First-principles data

Li4HgBi3 (space group P4/mmm), (112) surface
functional: r²SCAN+rVV10
surface energy: 0.5 J/m²

InSbS (space group C2/m, monoclinic)
functional: r²SCAN+rVV10
volume: 29 Å³ per atom

Sc2GeTe4 (space group C2/m, monoclinic)
functional: r²SCAN+rVV10
volume: 29 Å³ per atom

TiTaTc2 (space group Fm-3m, cubic)
functional: r2SCAN
net magnetic moment: 0.0 μB per atom

InAl2N3 (space group Cmc21, orthorhombic)
functional: r²SCAN, of the electrons alone, at long wavelengths
birefringence: 0.048
refractive index: 2.248

SrPd5Ge2 (space group Immm, orthorhombic)
functional: r2SCAN
volume: 18 Å³ per atom

RuIn2Sn2 (space group C2/m)
functional: r²SCAN+rVV10
density: 8.29 g/cm³
energy above competing phases: 121 meV/atom
cohesive energy: 3.83 eV/atom
states at Fermi level: 0.43 per eV per atom

Sr2GeO4 (space group P21/c, monoclinic)
functional: r2SCAN
lattice thermal conductivity in its best direction at 300 K by the Boltzmann equation in r2SCAN: 2.48 W/(m K)

TlCr2Te4 (space group C2/m, monoclinic)
functional: r²SCAN+rVV10
volume: 30 Å³ per atom

K2TlGdI6 (space group R3)
functional: r²SCAN+rVV10
formation energy: -1.4 eV per atom

delafossite AgScO2 (01-12) (space group R-3m, rhombohedral)
functional: r2SCAN
surface energy: 0.8 J/m²

RbAg3Al2 (11-21) (space group P6/mmm, hexagonal)
functional: r2SCAN
remark: perhaps lowered by a distortion
surface energy: 0.5 J/m²

CaP2 (space group I4122, tetragonal)
functional: r2SCAN
density: 1.99 g/cm³
energy above competing phases: 263 meV/atom
cohesive energy: 3.64 eV/atom

Cu2HgGeSeS3 (space group Cm, monoclinic)
functional: HSE06
computed least direct gap: 1.02 eV
density: 5.70 g/cm³
energy above competing phases: 12 meV/atom

Cu3Co3Te2O12 (space group I213)
functional: r²SCAN+U
largest atomic moment: 2.59 μB
magnetisation: 0.16 T
lead of parallel spins over the best other order: -9 meV per magnetic atom

Sr2P2Se6 (space group P21/c, monoclinic)
functional: AMSET without the carriers' screening of phonons (r²SCAN's bands fitted to HSE06's, with spin-orbit coupling)
share of polar phonons in the pure crystal's scattering of holes at 600 K: 97 %
ratio of the best axis's peak power factor with holes at 600 K by AMSET to the worst axis's at that doping: 2.7
peak power factor with holes at 600 K by AMSET along the best axis: 3.1 μW/(cm K²)
conductivity with 10¹⁹ holes per cm³ at 600 K by AMSET: 2 S/cm
mobility with 10¹⁹ holes per cm³ at 600 K by AMSET: 1 cm²/(V s)

ErZn2 (space group Imma, orthorhombic), wavelength: 555, thickness: 200
functional: PBEsol, for the best-conducting or the mean polarisation
remark: above a zero of ε1 at 2.25 eV that is too damped to count
energy of the lowest plasmon for the best-conducting or the mean polarisation: 13.22 eV

KCuSe2 (space group Pmmm, orthorhombic)
functional: rev-vdW-DF2
formation energy: -0.6 eV per atom

SmScSi (space group I4/mmm, tetragonal)
functional: r2SCAN
shear modulus: 51 GPa
Young's modulus: 125 GPa

Ra5Nb4O15 (space group P-3m1, trigonal), temperature: 300, mass of: Ra, mass: 137.3
functional: Boltzmann equation in r²SCAN, with Ra's mass set to 137.3
share of the lattice thermal conductivity that is tunnelling between modes at 300 K by the Boltzmann equation in r2SCAN, with one element's mass changed: 41.28 %
share of the heat-carrying phonons' scattering that is by four-phonon collisions at 300 K by the Boltzmann equation in r2SCAN, with one element's mass changed: 23.4 %
free path beyond which half of the heat is carried at 300 K by the Boltzmann equation in r2SCAN, with one element's mass changed: 5.4 nm
lattice thermal conductivity along a at 300 K by the Boltzmann equation in r2SCAN, with one element's mass changed: 1.55 W/(m K)
lattice thermal conductivity along b at 300 K by the Boltzmann equation in r2SCAN, with one element's mass changed: 1.55 W/(m K)
lattice thermal conductivity along c at 300 K by the Boltzmann equation in r2SCAN, with one element's mass changed: 1.16 W/(m K)

Na4UO5 (110) (space group I4/m, tetragonal)
functional: r²SCAN+rVV10
ionization potential: 4.5 eV

Cu2GaAlSe4 (space group I-4)
functional: DD-RSH-CAM with spin-orbit coupling
computed excess of the least direct gap over the band gap by DD-RSH-CAM: 0.00 eV

Ti2V3C5 (space group C2/m, monoclinic)
functional: r2SCAN
bulk modulus: 296 GPa

Cu3Zn2Al (space group Cmmm)
functional: isotropic Eliashberg theory in r²SCAN
superconducting temperature by isotropic Eliashberg theory: 0.0 K